First-principles data

non-crystalline In-Ga oxide of metal composition In:Ga = 1:5, Ga atom (bonded to 4 O at 1.82 to 1.86 Å), quenched sample no. 6, free of defects | r2SCAN with semicore states (remark: such values missed their lab check; a learned potential made the glass) | nuclear quadrupole coupling constant C_Q of ⁷¹Ga: 12.5 MHz
amorphous mixed oxide of indium, gallium and zinc in the atomic proportions 1:4:1, Ga atom (bonded to 6 O at 1.91 to 2.19 Å), quenched sample no. 6, free of defects | r2SCAN with semicore states (remark: such values missed their lab check; a learned potential made the glass) | nuclear quadrupole coupling constant C_Q of ⁷¹Ga: 18.9 MHz
amorphous Ga-Zn oxide (Ga:Zn = 5:1), Ga atom (bonded to 4 O at 1.83 to 1.91 Å), defect-free, quenched sample 3 | LAK on r2SCAN geometries (remark: such values missed their lab check; a learned potential made the glass) | nuclear quadrupole coupling constant C_Q of ⁷¹Ga: 20.4 MHz
non-crystalline In-Ga oxide of metal composition In:Ga = 1:2, Ga atom (bonded to 4 O and 1 H; to 4 O without the defect; 1.79 Å from the defect) at an O vacancy holding one H (charge +1; as H on metal; the missing O was bonded to 1 In and 3 Ga; nearest metals Ga at 1.9 Å, Ga at 1.9 Å, Ga at 2.4 Å, In at 2.7 Å and Ga at 3.2 Å) | DFT (r2SCAN) (remark: such values missed their lab check; a learned potential made the glass) | nuclear quadrupole coupling constant C_Q of ⁷¹Ga: 12.8 MHz | electric field gradient asymmetry parameter: 0.86
Ga2O3 (amorphous), Ga atom (bonded to 5 O at 1.90 to 2.00 Å), quenched sample no. 7, free of defects | LAK on r2SCAN geometries (remark: such values missed their lab check; a learned potential made the glass) | nuclear quadrupole coupling constant C_Q of ⁷¹Ga: 17.9 MHz
non-crystalline Ga-Zn oxide of metal composition Ga:Zn = 2:1, Ga atom (bonded to 5 O at 1.85 to 2.03 Å), quenched sample no. 7, free of defects | LAK on r2SCAN geometries (remark: such values missed their lab check; a learned potential made the glass) | nuclear quadrupole coupling constant C_Q of ⁷¹Ga: 15.7 MHz
non-crystalline Ga-Zn oxide of metal composition Ga:Zn = 1:1, Ga atom (bonded to 4 O at 1.83 to 1.86 Å), quenched sample no. 7, free of defects | r2SCAN with semicore states (remark: such values missed their lab check; a learned potential made the glass) | nuclear quadrupole coupling constant C_Q of ⁷¹Ga: -8.4 MHz